Task: estimate the r2SCAN meta-GGA result for O migration by the interstitial mechanism in TaB2 in P6/mmm (at the highest saddle for diffusion within the (001) plane, O next to 2 B) (remark: the real crystal is probably full of vacancies, unlike this ideal one).
Answer: shortest O-B distance 1.43 Å, distance of O from the nearest ideal B site 1.07 Å and length of O's hop 1.00 Å

Task: estimate the r2SCAN meta-GGA result for the bound O–vacancy pair, with the vacancy on the B site, in HfB2 in P6/mmm (O adjacent to 1 B).
Answer: shortest O-B distance 1.40 Å and distance of O from the nearest ideal B site (a vacated one) 0.74 Å